Simulation summary

compound; space group; theory; result
AgTcF5; C2/c; HSE06; computed band gap 3.18 eV
C8H10O3; P-1; r2SCAN+rVV10; distance to the next valence band 0.10 eV